Calculated properties

* ZnSnP14 (space group Pnma): DFT (r2SCAN) elastic stiffness constant C11 34.9 GPa, elastic stiffness constant C12 7.7 GPa, elastic stiffness constant C13 7.4 GPa, elastic stiffness constant C22 183 GPa, elastic stiffness constant C23 18.0 GPa, elastic stiffness constant C33 45.2 GPa
* Ca2Fe2P2N (space group C2/m): DFT (r2SCAN) elastic stiffness constant C46 1.4 GPa
* calcium acetylide-III (space group C2/m): DFT (r2SCAN) elastic stiffness constant C44 16.7 GPa, elastic stiffness constant C55 55.0 GPa, elastic stiffness constant C66 1.2 GPa, elastic stiffness constant C15 -19.0 GPa, elastic stiffness constant C25 11.7 GPa, elastic stiffness constant C35 1.7 GPa
* Nd4PdO7 (space group P-1): DFT (r2SCAN) elastic stiffness constant C24 -0.7 GPa, elastic stiffness constant C25 -7.3 GPa, elastic stiffness constant C26 9.6 GPa, elastic stiffness constant C34 28.8 GPa, elastic stiffness constant C35 -3.1 GPa, elastic stiffness constant C36 -0.7 GPa
* Y3CoCu (space group C2/m): DFT (r2SCAN) elastic stiffness constant C44 24.3 GPa, elastic stiffness constant C55 23.0 GPa, elastic stiffness constant C66 7.1 GPa, elastic stiffness constant C15 -10.4 GPa, elastic stiffness constant C25 -11.1 GPa, elastic stiffness constant C35 5.0 GPa
* WMo4Al (space group C2/m): DFT (r2SCAN) elastic stiffness constant C11 393 GPa, elastic stiffness constant C12 165 GPa, elastic stiffness constant C13 168 GPa, elastic stiffness constant C22 435 GPa, elastic stiffness constant C23 153 GPa, elastic stiffness constant C33 389 GPa
* Ca3Ag3AsP2 (space group P-62m): DFT (r2SCAN) elastic stiffness constant C11 124 GPa, elastic stiffness constant C12 38.6 GPa, elastic stiffness constant C13 45.9 GPa, elastic stiffness constant C33 132 GPa, elastic stiffness constant C44 46.6 GPa
* Ba6Zn6ZrS14 (space group I4/mcm): r2SCAN+rVV10 elastic stiffness constant C11 79.3 GPa, elastic stiffness constant C12 33.4 GPa, elastic stiffness constant C13 39.2 GPa, elastic stiffness constant C33 119 GPa, elastic stiffness constant C44 32.9 GPa, elastic stiffness constant C66 29.1 GPa